Simulation summary

Within HSE06+D3(BJ), C$_{4}$H$_{9}$NO$_{4}$Se in Pc, monoclinic (remark: doubtful: the cell isn't fully relaxed) is found to have a mean atomic volume of 9.8 Å³/atom.